Simulation summary

Within DFT (PBEsol), Al substituting for Sn in Ge3Sn3N8 (space group R-3m) (1 in 6) is found to have a substitution energy of -1.85 eV.
In substituting for Si (8-fold site) in CsEuSi4 (space group Pmmm) (1 in 16) was studied in MACE-MPA-0 (machine-learned potential), where its substitution energy equals 0.23 eV.
Within r2SCAN meta-GGA, N at the C position (next to 4 Si) in trigonal ordered Ge₀.₅SiSn₀.₅C (space group No. 156) (1/8 substitution) is found to have a substitution energy of -1.17 eV.
Cl at the S position in trigonal HfSnSSe₃ (space group No. 156) (1/4 substitution) was studied in r2SCAN+D3(BJ), where its substitution energy equals -0.23 eV.
Within SevenNet-l3i5+D3(BJ) (machine-learned potential), Ce at the Si position (site 2 of 3) in monoclinic ordered Ge₁.₅Si₁.₅N₄ (space group No. 6) (1/6 substitution) is found to have a substitution energy of 2.59 eV.
Zr at the Sc position in hexagonal ScCu₂N₂Cl (space group No. 187) (1/4 substitution) was studied in PET-OMat-S (machine-learned potential), where its substitution energy equals -0.58 eV.
Al at the Ge position (next to 4 Ge) in rhombohedral ordered Ge₀.₇₅Si₀.₂₅ (space group No. 160) (1/21 substitution) was studied in r2SCAN meta-GGA (remark: doubtful), where its substitution energy equals 0.42 eV.
Li substituting for Na in NaNbS2 (space group P63/mmc) (1 in 8) was studied in PET-OMat-S (machine-learned potential), where its substitution energy equals -0.17 eV.
Within SevenNet-l3i5 (machine-learned potential), Co at the Pt position in orthorhombic SrPdPtAs₂ (space group No. 67) (1/6 substitution) is found to have a substitution energy of 0.51 eV.
Within PBE+D3(BJ), Cl at the S position in hexagonal TaMoS₂Se₂ (space group No. 187) (1 in every 8, with -3% equibiaxial strain parallel to (0001) in the ordered crystal's frame) is found to have a substitution energy of 0.93 eV.
Within PET-OMAD-S (machine-learned potential), Cl substituting for S in a sheet of TiSTe (under +3% of biaxial strain in its plane, 1 in 12) is found to have a substitution energy of -0.31 eV.
Within r2SCAN meta-GGA, In at the Al position in rhombohedral MgAl (space group No. 166) (1/16 substitution) (remark: doubtful: it includes the strain energy of another functional's geometry) is found to have a substitution energy of -0.19 eV.
Ca at the Cs position in rhombohedral CsCdF₃ (space group No. 166) (1 in every 8, with +3% equibiaxial strain parallel to (111) in the ordered crystal's frame) was studied in AM05 (remark: doubtful), where its substitution energy equals -0.17 eV.
Within r2SCAN meta-GGA, Pt at the Pd position in cubic Cs₂PdI₆ (space group No. 225) (1/4 substitution) (remark: doubtful: it includes the strain energy of another functional's geometry) is found to have a substitution energy of -0.41 eV.
Pt at the Ni position (9-fold site) in hexagonal Ni₂Al₅ (space group No. 194) (1/8 substitution) was studied in SevenNet-l3i5 (machine-learned potential), where its substitution energy equals -0.83 eV.
Al substituting for Ni (site 2 of 2) in RuCoNi2Si8 (space group P2/m) (1 in 4) was studied in PET-OMat-S (machine-learned potential), where its substitution energy equals 2.47 eV.
Zn substituting for Al (site 1 of 3) in Ga2Al3As4Sb (space group R3m) (1 in 12) was studied in PET-MAD-S 1.6 (machine-learned potential), where its substitution energy equals 0.72 eV.
Within DFT (PBE), Cd at the Mn position in rhombohedral MnS (space group No. 166) (1/14 substitution) (remark: doubtful) is found to have a substitution energy of 0.27 eV.
Within r2SCAN+D3(BJ), Si at the Ga position in CuPt-ordered In₀.₅Ga₀.₅As (1/7 substitution) is found to have a substitution energy of 1.63 eV.
Within DFT (PBEsol), Sc at the Ti position in orthorhombic ordered Hf₀.₅Ti₀.₅O₂ (space group No. 31) (1/4 substitution) is found to have a substitution energy of 2.08 eV.
Sb at the Zn position in Zn₂SiO₄-II (1/8 substitution) was studied in r2SCAN+D3(BJ) (remark: doubtful: it includes the strain energy of another functional's geometry), where its substitution energy equals 4.16 eV.
Within DFT (PBE), B substituting for C in ScTaC2 (space group R-3m) (1 in 14) (remark: doubtful: it includes the strain energy of another functional's geometry) is found to have a substitution energy of 1.23 eV.
Within PBE+D4, S at the N position in tetragonal Ga₂NP (space group No. 115) (1/8 substitution) (remark: doubtful: it includes the strain energy of another functional's geometry) is found to have a substitution energy of -1.05 eV.
Zr at the Nb position in trigonal NbSi₂ (space group No. 151) (1/9 substitution) was studied in DFT (PBEsol), where its substitution energy equals 0.07 eV.